First-principles data

KC4O3SF9 (P-1, triclinic); r²SCAN+rVV10; ⟨q_Bader⟩(K) 0.91 e; ⟨q_Bader⟩(C) 1.43 e; ⟨q_Bader⟩(O) -1.40 e; ⟨q_Bader⟩(S) 3.50 e; ⟨q_Bader⟩(F) -0.66 e
thallium metaborate (TlBO2) (P4_1, tetragonal); r²SCAN shifted to the HSE06 gap; photon energy at which the direct absorption coefficient reaches 1 μm⁻¹ 4.00 eV; calculated absorption onset relative to the band gap 0.22 eV; photon energy at which the direct absorption coefficient reaches 10 μm⁻¹ 4.15 eV; α at 589 nm (direct transitions only) 0.00 per μm; ideal PCE at 0.5 μm absorber thickness (direct transitions only) 0.0 %